DFT results

Task: estimate the r²SCAN result for an O atom (bonded to 2 Ga and 2 Zn; to 1 Ga and 2 Zn without the defect; 2.40 Å from the defect) at an O vacancy (charge 0; the missing O was bonded to 3 Ga; nearest metals Ga at 1.4 Å, Ga at 1.5 Å, Ga at 2.1 Å, Ga at 3.2 Å and Ga at 3.3 Å) in amorphous Ga-Zn-O with Ga:Zn = 5:1 (remark: not checked against measurements; a learned potential made the glass; with the core hole its sign may differ).
Answer: initial-state O 1s binding-energy shift (relative to its element's mean in the defect-free film) 0.30 eV and initial-state O 1s binding-energy shift (relative to the same atom without the defect) 1.09 eV

Q: What does HSE06-D3(BJ)//r²SCAN+rVV10 with a ωB97M-V cluster correction give for the etch step (*Si)SiF3 + *Si-F → *Si-*Si + SiF4(g) (SiF4 leaving, with a neighbour's F; once the site has reacted with 2 F2) on Si(110), with one F on each top Si atom (1.25 nm² cell) (remark: r2SCAN+rVV10 missed its lab check on barriers; a higher saddle may lie on the way; the saddle covers only a later part of the step)?
A: The activation barrier is 1.12 eV.

Q: What does LAK with a full core hole on r²SCAN geometries give for the O atom (of those within 4 Å) whose 1s level changes most at an O vacancy (charge +2) in glassy In2O3 (remark: such values missed their lab check; a learned potential made the glass; some sites aren't minima in HSE06; some sites include a lasting rearrangement of the glass)?
A: The onset of the O K-edge absorption (where the cross-section reaches 0.25 Mb, with 1 eV broadening, calibrated to ZnO's measured peak, mean over 16 sites) is 531.14 eV, the onset of the O K-edge absorption (where the cross-section reaches 0.25 Mb, with 1 eV broadening, calibrated to ZnO's measured peak, lowest of 16 sites) is 530.49 eV, the onset of the O K-edge absorption (where the cross-section reaches 0.25 Mb, with 1 eV broadening, calibrated to ZnO's measured peak, highest of 16 sites) is 532.00 eV, the scatter (1σ) of the onset of the O K-edge absorption (over 16 sites) is 0.38 eV, the onset of the O K-edge absorption (where the cross-section reaches 0.25 Mb, with 1 eV broadening, calibrated to ZnO's measured peak, mean over the 9 sites where it's bonded to 3 In) is 530.99 eV and the onset of the O K-edge absorption (where the cross-section reaches 0.25 Mb, with 1 eV broadening, calibrated to ZnO's measured peak, mean over the 7 sites where it's bonded to 4 In) is 531.33 eV.

Q: What does r²SCAN-D4//ωB97X-D3(BJ) give for the gas-phase ion-pair formation e⁻ + VO(OMe) → V(OMe)⁺ + O⁻ + e⁻ (remark: not checked against measurements)?
A: The thermochemical threshold energy at 0 K is 11.44 eV.